Computed values

tetragonal I$_2$NpO$_2$Pr in P4mm was studied in r²SCAN+rVV10, where its heat of formation equals -2.81 eV atom⁻¹.